Relaxed structures from a DFT study of S on P's site at the In core of the 30° Shockley partial in InP (F-43m)

They can include metastable forms and reference structures, such as a clean host or a free molecule. Learned potentials proposed many of the starting structures, and made any amorphous part.

The defect in the dipole's cell (In288P287S, charge +3), relaxed in r2SCAN:
576
Lattice="22.3452 -20.4671 0.9988 21.172 20.4671 -0.9253 0 0 16.707" pbc="T T T"
P 13.006 9.786 -0.398
P 27.513 9.785 -0.255
In 15.434 10.628 -0.279
In 29.909 10.647 -0.347
P 15.465 13.198 -0.262
P 17.895 6.389 -0.225
P 25.141 6.379 -0.188
In 20.311 7.229 -0.187
In 27.537 7.239 -0.242
P 20.285 9.784 -0.209
In 22.696 10.631 -0.203
P 22.7 13.186 -0.17
In 17.894 14.038 -0.183
In 25.105 14.038 -0.203
P 22.806 2.968 -0.099
In 17.967 3.838 -0.15
In 25.197 3.83 -0.12
P 17.962 16.6 -0.1
P 25.129 16.591 -0.123
In 20.391 17.47 -0.073
In 15.861 0.444 0.039
In 22.941 0.418 0.036
P 13.524 -0.477 0.141
In 20.701 -2.982 0.177
In 13.55 -3.031 0.292
In 27.977 -3.008 0.254
P 30.524 -7.238 0.406
P 32.979 -3.745 0.41
In 11.177 -6.56 0.48
In 32.943 -6.356 0.506
P 11.227 -4.048 0.491
P 8.739 -7.282 0.615
In 6.347 -3.006 0.732
In 35.435 -2.939 0.838
P 6.39 -0.443 0.865
In 4.058 0.468 0.981
P 42.932 -0.436 1.074
In 40.542 0.432 1.129
P 35.561 -0.387 1.199
P 4.407 3.002 1.238
In 6.861 3.829 1.302
P 6.921 6.386 1.421
In 35.921 3.902 1.499
P 35.967 6.443 1.547
P 9.974 -0.636 1.629
In 9.359 7.194 1.621
P 11.892 2.921 1.719
P 33.506 3.119 1.68
In 31.137 7.314 1.717
P 31.131 9.848 1.731
In 11.794 10.654 1.672
In 14.302 3.824 1.848
P 14.244 6.382 1.768
P 28.76 6.402 1.841
P 16.654 9.787 1.819
In 26.308 10.635 1.842
In 28.788 3.856 1.923
P 21.524 6.379 1.909
In 16.667 7.227 1.853
In 23.93 7.23 1.902
P 23.903 9.783 1.884
In 19.074 10.631 1.877
P 19.093 13.191 1.908
P 26.305 13.187 1.873
In 21.509 14.044 1.927
S 31.201 -0.472 2.031
P 19.184 2.977 1.961
P 26.413 2.975 1.976
In 21.591 3.826 1.981
P 21.565 16.603 2.012
In 23.979 17.469 1.99
P 24.164 -0.447 2.133
In 12.244 0.41 2.144
In 19.352 0.43 2.144
In 26.54 0.431 2.116
In 21.941 -16.615 2.234
P 16.953 -0.423 2.19
P 19.525 -17.481 2.275
P 22.005 -14.059 2.326
In 24.424 -13.211 2.337
In 21.991 -6.394 2.344
P 21.925 -3.839 2.271
In 17.104 -2.975 2.302
In 24.331 -2.999 2.286
In 17.205 -13.182 2.388
P 24.444 -10.651 2.372
P 17.201 -10.633 2.419
In 19.612 -9.789 2.372
In 26.865 -9.815 2.422
P 19.581 -7.235 2.358
P 26.854 -7.249 2.395
In 14.754 -6.395 2.445
P 14.71 -3.841 2.407
P 29.216 -3.839 2.383
In 33.518 0.672 2.383
In 29.274 -6.421 2.476
In 9.962 -3.099 2.473
In 31.644 -3.082 2.452
P 31.726 -10.693 2.569
In 12.376 -9.802 2.563
P 12.358 -7.258 2.605
P 34.165 -7.227 2.614
In 7.533 -6.434 2.712
In 36.601 -6.413 2.818
P 7.559 -3.884 2.771
In 7.82 0.428 2.798
P 36.664 -3.844 2.9
In 39.116 -3.013 2.996
P 2.965 -0.438 3.086
In 0.58 0.438 3.133
P 39.348 -0.458 3.201
In 36.973 0.393 3.276
P 8.134 2.927 3.375
P 37.097 2.966 3.54
In 10.592 3.719 3.747
P 10.583 6.305 3.731
In 34.78 7.29 3.653
In 32.388 4.008 3.806
P 32.351 6.523 3.796
In 12.999 7.204 3.838
P 13.006 9.782 3.778
In 29.922 10.67 3.833
In 27.546 7.25 3.932
P 27.524 9.799 3.922
In 15.432 10.625 3.898
P 15.46 13.193 3.915
P 15.527 2.972 3.974
P 30.049 2.974 3.971
In 17.95 3.82 4.033
P 17.887 6.377 3.954
P 25.15 6.384 3.989
In 20.303 7.226 3.991
P 20.285 9.784 3.968
In 22.698 10.637 3.974
P 22.713 13.196 4.007
In 17.887 14.034 3.998
In 25.123 14.055 3.974
P 22.814 2.972 4.079
In 25.205 3.833 4.062
P 17.949 16.595 4.089
P 25.187 16.616 4.053
In 20.373 17.462 4.11
P 27.735 -0.47 4.219
P 20.588 -0.435 4.223
In 15.663 0.428 4.24
In 22.975 0.423 4.219
P 23.129 -17.474 4.319
In 25.554 -16.613 4.331
In 30.077 0.433 4.251
In 18.326 -16.614 4.371
P 25.627 -14.057 4.429
In 20.804 -13.202 4.42
P 23.205 -7.244 4.44
In 18.379 -6.388 4.449
P 25.557 -3.853 4.393
P 18.319 -3.836 4.383
In 20.718 -2.987 4.355
P 13.224 -0.432 4.369
P 18.391 -14.058 4.46
In 28.054 -13.217 4.501
P 28.089 -10.651 4.521
P 20.812 -10.645 4.458
In 16.007 -9.787 4.519
In 23.228 -9.802 4.457
P 15.977 -7.24 4.515
In 25.621 -6.413 4.473
In 13.476 -2.981 4.474
In 27.965 -3.017 4.458
P 13.605 -10.644 4.614
In 30.516 -9.816 4.637
P 30.531 -7.233 4.58
P 32.997 -3.739 4.583
In 11.114 -6.348 4.667
In 32.951 -6.349 4.675
P 11.058 -3.761 4.685
P 8.733 -7.25 4.794
In 6.433 -2.999 4.901
In 35.478 -2.979 4.997
P 6.728 -0.439 4.991
In 4.283 0.427 5.127
In 33.576 0.645 5.189
P 42.883 -0.445 5.266
In 40.508 0.436 5.325
P 35.833 -0.463 5.416
P 4.441 2.981 5.404
In 6.883 3.812 5.459
In 35.968 3.917 5.645
P 6.931 6.376 5.584
P 35.984 6.454 5.724
In 9.363 7.195 5.789
In 11.793 10.656 5.846
P 11.841 2.887 5.926
P 33.578 3.104 5.858
P 14.229 6.359 5.949
In 31.138 7.311 5.901
P 31.131 9.845 5.911
In 14.272 3.793 6.036
P 28.764 6.39 6.008
In 16.655 7.215 6.029
P 16.648 9.778 5.996
In 26.305 10.63 6.017
P 19.189 2.978 6.134
P 26.427 2.968 6.149
In 28.811 3.839 6.05
P 21.525 6.379 6.084
In 23.93 7.229 6.075
P 23.901 9.781 6.06
In 19.07 10.626 6.054
P 19.093 13.187 6.085
P 26.298 13.18 6.055
In 21.509 14.044 6.1
In 21.594 3.827 6.155
P 21.57 16.604 6.183
In 23.983 17.479 6.15
P 16.971 -0.433 6.288
P 24.174 -0.445 6.327
P 31.48 -0.4 6.256
In 19.363 0.429 6.282
In 26.557 0.42 6.313
P 19.516 -17.477 6.446
In 21.932 -16.61 6.411
P 22.002 -14.055 6.502
In 24.419 -13.201 6.514
P 24.444 -10.643 6.548
P 19.583 -7.231 6.543
In 21.994 -6.392 6.526
P 14.711 -3.851 6.533
P 21.927 -3.837 6.458
In 17.102 -2.983 6.458
In 24.334 -2.998 6.47
In 17.219 -13.174 6.56
P 17.206 -10.626 6.604
In 19.617 -9.784 6.552
In 26.866 -9.809 6.601
P 26.861 -7.244 6.571
In 14.759 -6.402 6.601
In 29.283 -6.407 6.649
P 29.252 -3.835 6.554
In 31.662 -2.95 6.6
In 12.104 0.403 6.564
P 31.727 -10.693 6.742
In 12.376 -9.808 6.693
P 12.36 -7.266 6.693
P 34.163 -7.227 6.787
In 7.527 -6.447 6.904
In 9.926 -3.098 6.914
In 36.603 -6.428 7.002
P 7.527 -3.902 6.993
P 36.665 -3.862 7.091
In 39.109 -3.008 7.186
P 2.992 -0.426 7.182
In 7.678 0.445 7.224
In 0.598 0.438 7.265
P 39.349 -0.454 7.423
In 36.999 0.473 7.483
P 8.089 2.964 7.577
P 9.93 -0.626 7.738
P 37.122 3.015 7.719
In 34.776 7.313 7.816
In 10.559 3.739 7.942
In 32.36 3.945 7.929
P 10.574 6.319 7.91
P 32.368 6.476 7.964
In 12.995 7.209 8.015
P 13.005 9.786 7.953
In 29.909 10.646 8.013
P 15.554 2.977 8.147
P 17.893 6.39 8.13
In 27.542 7.231 8.1
P 20.283 9.785 8.146
P 27.514 9.78 8.096
In 15.434 10.623 8.078
P 15.465 13.191 8.098
P 30.017 3.006 8.157
In 17.964 3.839 8.204
In 25.206 3.826 8.228
P 25.144 6.376 8.164
In 20.309 7.23 8.166
In 22.694 10.632 8.151
P 22.698 13.187 8.185
In 17.893 14.036 8.176
In 25.104 14.039 8.151
P 25.128 16.592 8.232
In 30.182 0.467 8.303
P 22.811 2.968 8.254
P 17.962 16.6 8.267
In 20.392 17.469 8.288
P 20.547 -0.429 8.405
P 27.818 -0.446 8.397
In 15.859 0.444 8.393
In 22.948 0.418 8.397
P 23.135 -17.474 8.487
In 25.562 -16.616 8.491
In 20.702 -2.98 8.532
P 13.522 -0.478 8.495
In 18.361 -16.599 8.555
P 25.63 -14.059 8.595
P 18.402 -14.047 8.637
In 20.814 -13.195 8.6
P 20.822 -10.64 8.636
In 23.236 -9.796 8.636
P 23.217 -7.238 8.617
In 18.367 -6.381 8.627
In 25.632 -6.402 8.648
P 18.298 -3.826 8.562
P 25.579 -3.841 8.569
In 13.549 -3.031 8.646
In 27.993 -3.001 8.613
In 28.06 -13.23 8.668
P 28.089 -10.662 8.695
In 15.993 -9.778 8.695
P 15.958 -7.227 8.696
P 32.969 -3.76 8.74
P 13.579 -10.61 8.79
In 30.514 -9.822 8.813
P 30.525 -7.241 8.756
In 11.177 -6.561 8.833
In 32.943 -6.359 8.849
P 11.227 -4.048 8.845
P 8.739 -7.284 8.972
In 6.346 -3.005 9.087
In 35.422 -3.02 9.161
P 6.389 -0.443 9.221
In 4.056 0.469 9.339
P 42.944 -0.438 9.447
P 35.722 -0.453 9.524
In 40.559 0.434 9.51
P 4.405 3.002 9.592
In 6.859 3.829 9.656
In 35.997 3.946 9.818
P 6.92 6.386 9.775
In 33.565 0.684 9.944
P 35.982 6.474 9.889
P 9.973 -0.636 9.982
P 33.574 3.163 10.043
In 9.358 7.193 9.974
In 11.793 10.652 10.025
P 11.891 2.921 10.072
P 14.243 6.384 10.122
In 31.148 7.294 10.063
P 31.137 9.831 10.086
In 14.3 3.825 10.202
In 28.791 3.86 10.233
P 28.763 6.404 10.188
In 16.666 7.227 10.208
P 16.652 9.788 10.178
P 23.903 9.782 10.235
In 19.073 10.63 10.233
In 26.308 10.633 10.191
P 26.305 13.185 10.224
P 19.183 2.978 10.313
P 26.421 2.97 10.324
In 21.59 3.826 10.33
P 21.523 6.379 10.261
In 23.929 7.23 10.25
P 19.092 13.19 10.266
In 21.509 14.043 10.283
In 23.98 17.469 10.346
P 21.566 16.602 10.371
P 16.951 -0.424 10.543
P 24.193 -0.441 10.486
P 31.403 -0.433 10.464
In 12.243 0.411 10.497
In 19.349 0.43 10.496
In 26.582 0.423 10.464
P 19.533 -17.476 10.631
In 21.95 -16.612 10.59
P 21.932 -3.833 10.624
In 24.34 -2.994 10.638
P 22.008 -14.056 10.681
In 17.225 -13.166 10.734
In 24.427 -13.208 10.691
P 24.447 -10.648 10.725
In 19.619 -9.781 10.724
P 19.586 -7.229 10.711
P 26.861 -7.245 10.747
In 21.997 -6.389 10.697
P 29.252 -3.833 10.73
In 17.103 -2.976 10.655
P 17.207 -10.622 10.771
In 26.868 -9.811 10.775
In 14.754 -6.396 10.797
In 29.282 -6.408 10.825
P 14.71 -3.842 10.761
In 9.962 -3.099 10.827
In 31.678 -2.999 10.788
P 31.725 -10.694 10.922
In 12.377 -9.805 10.912
P 12.358 -7.262 10.958
P 34.16 -7.23 10.964
In 7.532 -6.432 11.066
P 7.559 -3.883 11.125
In 36.597 -6.42 11.177
In 7.822 0.429 11.152
P 36.648 -3.845 11.259
In 39.099 -3.012 11.353
P 2.968 -0.439 11.447
In 0.584 0.438 11.502
P 39.3 -0.447 11.569
In 36.952 0.488 11.637
P 8.134 2.928 11.729
P 37.11 3.026 11.899
In 34.786 7.287 12.003
In 10.592 3.72 12.1
In 32.325 3.962 12.146
P 10.584 6.306 12.085
P 32.366 6.482 12.144
P 13.004 9.785 12.134
In 12.999 7.207 12.193
In 29.923 10.668 12.18
P 15.526 2.972 12.327
P 29.994 3.009 12.338
P 17.887 6.376 12.308
P 25.148 6.385 12.338
In 20.304 7.224 12.344
In 27.542 7.254 12.276
P 20.286 9.782 12.322
P 27.524 9.802 12.272
In 15.43 10.63 12.256
In 22.698 10.635 12.327
P 15.455 13.201 12.277
In 25.125 14.053 12.327
P 22.813 2.972 12.427
In 17.95 3.819 12.385
In 25.202 3.835 12.401
P 22.715 13.194 12.36
In 17.884 14.037 12.353
P 17.941 16.601 12.443
P 25.19 16.614 12.406
In 30.14 0.477 12.519
In 20.369 17.463 12.465
P 27.79 -0.452 12.58
P 20.588 -0.435 12.571
In 15.661 0.428 12.593
In 22.976 0.423 12.559
P 23.13 -17.473 12.678
In 18.361 -16.596 12.731
In 25.555 -16.613 12.688
P 18.32 -3.836 12.736
P 25.572 -3.843 12.744
In 20.719 -2.987 12.707
P 13.223 -0.433 12.722
P 25.626 -14.056 12.784
P 18.396 -14.044 12.815
In 20.812 -13.194 12.775
P 20.816 -10.638 12.812
In 23.233 -9.796 12.81
P 23.211 -7.237 12.793
In 18.379 -6.388 12.802
In 25.628 -6.405 12.823
In 13.476 -2.982 12.827
In 27.986 -3.008 12.788
In 28.053 -13.218 12.855
P 28.086 -10.653 12.875
In 16.006 -9.788 12.872
P 15.976 -7.241 12.868
P 30.524 -7.239 12.934
P 32.97 -3.766 12.936
P 13.603 -10.648 12.967
In 30.513 -9.819 12.99
In 11.114 -6.351 13.019
In 32.944 -6.367 13.03
P 11.058 -3.763 13.038
P 8.734 -7.252 13.145
In 6.435 -2.998 13.255
In 35.422 -3.01 13.348
P 6.733 -0.439 13.345
In 4.29 0.427 13.482
P 42.859 -0.442 13.623
P 35.695 -0.439 13.702
In 40.478 0.44 13.688
P 4.444 2.981 13.759
In 6.885 3.813 13.814
P 6.932 6.377 13.938
In 35.993 3.943 14.021
P 35.979 6.472 14.087
In 9.364 7.196 14.144
In 33.553 0.692 14.244
P 33.563 3.172 14.233
In 31.139 7.307 14.241
In 11.793 10.658 14.204
P 11.842 2.887 14.28
P 14.23 6.36 14.303
P 16.649 9.779 14.349
P 31.133 9.841 14.256
In 14.273 3.794 14.39
In 28.768 3.876 14.416
P 21.525 6.378 14.437
P 28.754 6.415 14.363
In 16.656 7.215 14.383
In 23.93 7.228 14.427
P 23.902 9.78 14.413
In 19.071 10.626 14.406
In 26.306 10.629 14.37
P 19.094 13.187 14.435
P 26.299 13.179 14.408
P 19.189 2.977 14.487
P 26.405 2.972 14.499
In 21.594 3.826 14.505
In 21.511 14.043 14.452
P 21.572 16.603 14.532
In 23.985 17.478 14.501
P 16.971 -0.434 14.639
In 19.363 0.428 14.63
In 26.543 0.424 14.639
P 24.165 -0.446 14.67
P 31.383 -0.446 14.652
P 19.513 -17.476 14.813
In 21.933 -16.61 14.771
P 21.928 -3.837 14.809
In 17.102 -2.984 14.811
In 24.335 -2.998 14.816
P 21.999 -14.054 14.859
In 17.222 -13.168 14.919
In 24.417 -13.201 14.869
P 24.442 -10.643 14.902
In 19.617 -9.783 14.906
P 19.583 -7.23 14.896
P 26.857 -7.245 14.925
In 21.994 -6.392 14.878
P 14.71 -3.852 14.887
P 29.241 -3.839 14.907
In 12.105 0.403 14.918
P 17.205 -10.622 14.959
In 12.377 -9.811 15.047
In 26.865 -9.81 14.955
P 12.361 -7.269 15.046
In 14.759 -6.403 14.955
In 29.278 -6.415 15.004
In 31.664 -3.013 14.979
P 31.727 -10.691 15.096
P 34.159 -7.223 15.148
In 7.527 -6.447 15.255
P 7.529 -3.903 15.346
In 9.928 -3.098 15.267
In 36.594 -6.406 15.36
P 36.636 -3.83 15.453
In 39.09 -3.006 15.536
P 2.992 -0.426 15.531
In 0.598 0.438 15.611
In 7.681 0.446 15.578
P 39.264 -0.444 15.764
In 36.898 0.471 15.879
P 8.091 2.965 15.93
P 9.932 -0.627 16.092
P 37.095 3.013 16.094
In 34.771 7.314 16.193
In 10.561 3.74 16.296
In 32.331 3.98 16.343
P 10.575 6.32 16.264
P 32.353 6.502 16.319
In 12.996 7.209 16.369
P 15.556 2.977 16.5
P 29.984 3.042 16.512
In 30.057 0.521 16.605
P 27.748 -0.455 16.749
P 23.137 -17.476 16.842
In 25.564 -16.616 16.845
P 20.542 -0.431 16.755
In 18.341 -16.603 16.916
P 25.63 -14.059 16.949
P 18.296 -3.828 16.915
P 25.567 -3.846 16.922
P 18.392 -14.051 16.996
In 20.806 -13.199 16.956
In 28.06 -13.23 17.022
P 28.089 -10.661 17.049
P 20.817 -10.643 16.99
In 23.232 -9.8 16.99
P 23.211 -7.242 16.971
In 18.366 -6.382 16.981
In 25.626 -6.407 17.001
P 13.577 -10.609 17.147
In 15.991 -9.778 17.053
P 15.957 -7.227 17.05
In 30.515 -9.822 17.167
